DFT-r2SCAN run on TaSn2 in P3112, neutral O interstitial, 27-atom cell finished: maximum change in position of a host atom = 0.220 Å
DFT-r2SCAN run on Zr2MnPt9 in P4/mmm, tetragonal, neutral interstitial nitrogen, 24-atom cell finished: maximum change in position of a host atom = 0.139 Å
DFT-r2SCAN run on ordered Sn0.375Si0.125Ge0.5 in Cm, monoclinic, neutral germanium vacancy (site 8 of 8), 48-atom cell finished: maximum change in position of a host atom = 2.079 Å
DFT-r2SCAN run on Mg2LaZn4 in I4/mmm, tetragonal, neutral lanthanum vacancy, 28-atom cell finished: maximum change in position of a host atom = 0.338 Å
DFT-r2SCAN run on LiIO3 in P3, neutral H interstitial, 30-atom cell finished: maximum change in position of a host atom = 0.434 Å
r2SCAN+D3(BJ) run on ordered HfS0.2Se1.8 in P3m1, trigonal, neutral interstitial copper, 60-atom cell finished: maximum change in position of a host atom = 0.179 Å
DFT-HSE06 run on Rb2PtAs2 in C2/c, monoclinic, neutral interstitial lithium, 30-atom cell finished: maximum change in position of a host atom = 1.462 Å
r2SCAN+D3(BJ) run on TiS2I2 in C2/m, monoclinic, neutral sulfur vacancy (site 1 of 2), 30-atom cell finished: maximum change in position of a host atom = 1.040 Å
DFT-r2SCAN run on RhPdIn2 in P4/mmm, tetragonal, neutral interstitial carbon, 32-atom cell finished: maximum change in position of a host atom = 0.267 Å
DFT-HSE06 run on KCdN3O6 in R3, rhombohedral, neutral native oxygen interstitial, 33-atom cell finished: maximum change in position of a host atom = 0.614 Å
DFT-PBEsol run on Ba3Bi4O12 in Im-3, cubic, neutral native bismuth interstitial, 38-atom cell finished: maximum change in position of a host atom = 2.578 Å
DFT-r2SCAN run on MgGa12 in Im-3, cubic, neutral native gallium interstitial, 26-atom cell finished: maximum change in position of a host atom = 0.473 Å
DFT-r2SCAN run on Ba2LaHfO6 in C2/m, monoclinic, neutral native hafnium interstitial, 30-atom cell finished: maximum change in position of a host atom = 1.113 Å
DFT-r2SCAN run on Ca3CoMnO6 in R-3c, neutral O vacancy, 44-atom cell finished: maximum change in position of a host atom = 0.158 Å
DFT-r2SCAN run on ordered Mg0.5Cd0.5S0.75Se0.25 in Cm, monoclinic, neutral native magnesium interstitial, 32-atom cell finished: maximum change in position of a host atom = 0.861 Å
DFT-r2SCAN run on Ta3Ru4Cu in Pmmm, neutral B interstitial, 32-atom cell finished: maximum change in position of a host atom = 0.302 Å